DFT results

PET-OMat-S (machine-learned potential) run on PtCo2Si6(001) slab (space group Immm), 5.7 Å slab finished: surface energy = 1.6 J/m²
RPBE run on alpha-CsCl(110) slab, 8.4 Å slab finished: ionization energy = 5.2 eV; vs experiment: CsCl (Pm-3m): ionisation energy = 7.71 eV (photoelectric threshold)
PBE run on TiTaNbC3 (space group I4mm), neutral Ti vacancy, 30-atom cell, from the pure elements (remark: doubtful: it includes the strain energy of another functional's geometry) finished: formation energy = 5.7 eV
PET-OMAD-S (machine-learned potential) run on CuAgBr2(11-20) slab (space group R3m), 4.1 Å slab finished: surface energy = 0.1 J/m²
MACE-MPA-0 (machine-learned potential) run on wurtzite AlN (space group P6_3mc), neutral nitrogen interstitial (N(i)), -0.5% biaxial (0001) strain, 36-atom supercell, N-rich conditions finished: formation energy = 4.0 eV
HSE03 run on rock-salt PbSe (space group Fm-3m), (001) surface, 18.3 Å film finished: ionization energy = 4.6 eV
PBE+D3(BJ) run on W2Mo2SSe7 (space group Cm), substitutional iodine impurity at the selenium site (I(Se)) (site 7 of 7), site fraction 1/14 finished: theoretical widest gap near the Fermi level = 0.548 eV, theoretical gap between filled and empty levels = 0.000 eV
PBE run on CoIrSi4 (space group P4/mmm) finished: theoretical band gap = 0.0 eV